1. monoclinic Sc5Cu intermetallic (C2/m): DFT (r2SCAN) (remark: metallic, and in good metals electrons carry most of the heat) bulk over shear modulus 1.70, longitudinal sound speed 5.52 km/s, transverse sound speed 3.17 km/s, mean sound speed 3.52 km/s, Debye temperature 372 K, minimum lattice thermal conductivity 0.83 W/(m K)
2. tetragonal yttrium indium telluride Y5InTe4 (I4/m): r2SCAN+rVV10 (remark: metallic, and in good metals electrons carry most of the heat) bulk over shear modulus 1.78, longitudinal sound speed 4.25 km/s, transverse sound speed 2.41 km/s, mean sound speed 2.68 km/s, Debye temperature 259 K, minimum lattice thermal conductivity 0.53 W/(m K)
3. monoclinic silver rhodium fluoride AgRhF4 (C2/c): DFT (r2SCAN) bulk over shear modulus 3.12, longitudinal sound speed 3.23 km/s, transverse sound speed 1.53 km/s, mean sound speed 1.72 km/s, Debye temperature 211 K, minimum lattice thermal conductivity 0.59 W/(m K)
4. monoclinic calcium copper fluoride CaCu2F6 (C2/m): DFT (r2SCAN) bulk over shear modulus 2.81, longitudinal sound speed 4.62 km/s, transverse sound speed 2.27 km/s, mean sound speed 2.55 km/s, Debye temperature 319 K, minimum lattice thermal conductivity 0.90 W/(m K)
5. pyrochlore scandium disilicate: DFT (r2SCAN) bulk over shear modulus 1.62, longitudinal sound speed 10.7 km/s, transverse sound speed 6.20 km/s, mean sound speed 6.88 km/s, Debye temperature 981 K, minimum lattice thermal conductivity 2.9 W/(m K)
6. orthorhombic SrLa2Ga4 intermetallic (Immm): DFT (r2SCAN) (remark: metallic, and in good metals electrons carry most of the heat) bulk over shear modulus 1.68, longitudinal sound speed 3.99 km/s, transverse sound speed 2.30 km/s, mean sound speed 2.56 km/s, Debye temperature 254 K, minimum lattice thermal conductivity 0.53 W/(m K)
7. monoclinic rhodium tin germanide Rh4Sn3Ge (Pm): DFT (r2SCAN) (remark: metallic, and in good metals electrons carry most of the heat) bulk over shear modulus 2.70, longitudinal sound speed 4.59 km/s, transverse sound speed 2.29 km/s, mean sound speed 2.56 km/s, Debye temperature 292 K, minimum lattice thermal conductivity 0.74 W/(m K)
8. NaFe3O5 (Pnnm): r2SCAN+U bulk over shear modulus 2.09, longitudinal sound speed 6.87 km/s, transverse sound speed 3.71 km/s, mean sound speed 4.14 km/s, Debye temperature 558 K, minimum lattice thermal conductivity 1.6 W/(m K)
9. Sc4SnBiTe2 (P2/m): r2SCAN+rVV10 (remark: metallic, and in good metals electrons carry most of the heat) bulk over shear modulus 1.67, longitudinal sound speed 4.40 km/s, transverse sound speed 2.54 km/s, mean sound speed 2.81 km/s, Debye temperature 284 K, minimum lattice thermal conductivity 0.60 W/(m K)
10. orthorhombic Ca3Zn3Ga2 intermetallic (Cmcm): DFT (r2SCAN) (remark: metallic, and in good metals electrons carry most of the heat) bulk over shear modulus 1.62, longitudinal sound speed 4.51 km/s, transverse sound speed 2.62 km/s, mean sound speed 2.91 km/s, Debye temperature 309 K, minimum lattice thermal conductivity 0.69 W/(m K)
11. tetragonal magnesium tetraphosphide (MgP4) (P4_12_12): DFT (r2SCAN) bulk over shear modulus 1.52, longitudinal sound speed 6.90 km/s, transverse sound speed 4.08 km/s, mean sound speed 4.52 km/s, Debye temperature 498 K, minimum lattice thermal conductivity 1.1 W/(m K)
12. rhombohedral CaNi3 intermetallic (R-3m): DFT (r2SCAN) (remark: metallic, and in good metals electrons carry most of the heat) bulk over shear modulus 2.16, longitudinal sound speed 5.45 km/s, transverse sound speed 2.92 km/s, mean sound speed 3.26 km/s, Debye temperature 401 K, minimum lattice thermal conductivity 1.1 W/(m K)
13. CoV5O12 (P1): r2SCAN+U bulk over shear modulus 1.97, longitudinal sound speed 5.75 km/s, transverse sound speed 3.17 km/s, mean sound speed 3.53 km/s, Debye temperature 442 K, minimum lattice thermal conductivity 1.2 W/(m K)
14. monoclinic La2NiGa intermetallic (P2_1/m): DFT (r2SCAN) (remark: metallic, and in good metals electrons carry most of the heat) bulk over shear modulus 3.30, longitudinal sound speed 3.45 km/s, transverse sound speed 1.60 km/s, mean sound speed 1.81 km/s, Debye temperature 184 K, minimum lattice thermal conductivity 0.43 W/(m K)
15. apatite-type Sr10P6O24S: DFT (r2SCAN) bulk over shear modulus 1.90, longitudinal sound speed 5.71 km/s, transverse sound speed 3.18 km/s, mean sound speed 3.54 km/s, Debye temperature 430 K, minimum lattice thermal conductivity 1.1 W/(m K)
16. HT-PtTiGe (Pnma): DFT (r2SCAN) (remark: metallic, and in good metals electrons carry most of the heat) bulk over shear modulus 2.33, longitudinal sound speed 5.11 km/s, transverse sound speed 2.67 km/s, mean sound speed 2.99 km/s, Debye temperature 357 K, minimum lattice thermal conductivity 0.93 W/(m K)